Calculated properties

compound & space group & system & theory & remark & result \\
\hline
TaC & Fm-3m & Ru migration by the vacancy mechanism, on C's site, paired with a vacancy of C & DFT-r2SCAN & this method missed its lab check & extrinsic diffusion activation energy (fixed vacancy concentration) 2.69 eV \\
gas-phase dissociative ionization e⁻ + Si(allyl)(OMe)3 → Si(allyl)(OMe)2⁺ (rearranged) + OCH3 + 2 e⁻ & - & - & PBE0-D3(BJ)//ωB97X-D3(BJ) & not checked against measurements & thermochemical threshold E$_{th}$(0 K) 10.90 eV \\
rutile-phase TiO$_{2}$ containing 1 Ba in place of Ti and 2 F in place of O per 16 formula units & - & lowest arrangement found, stress-free, space group P1, the ideal rutile cell's axes a ≤ b & DFT-PBEsol & the same calculation in PBEsol on the r2SCAN+rVV10 structure missed its lab check; the rutile cell is partly reconstructed; the rutile cell can't hold a distortion that may lower it & a-axis high-frequency permittivity ε$_{∞}$ 6.27; ion-clamped dielectric constant along b 6.20; optical dielectric constant along the c axis 7.33 \\
pristine (0001) facet of h-La$_{2}$O$_{3}$ & - & reaction La* + WF6(g) → [1 W in La's place, with 3 F adsorbed]* + LaF3(g) at a top La atom (originally bonded to 6 O), 1.20 nm² cell & HSE06-D3(BJ)//r²SCAN+rVV10 & not checked against measurements & ΔE$_{conv}$ -3.83 eV \\